Calculated properties

Within DFT (r2SCAN), CaI2 (Pnma) is found to have a polycrystalline shear modulus in the Voigt-Reuss-Hill approximation of 7.11 GPa, an aggregate Young's modulus Y (VRH) of 18.02 GPa, an isotropic Poisson ratio (VRH) of 0.267, an isotropic aggregate V_P of 2.414 km/s, a transverse wave speed c_T in a polycrystalline solid of 1.361 km/s and a Debye temperature (elastic) of 129.3 K.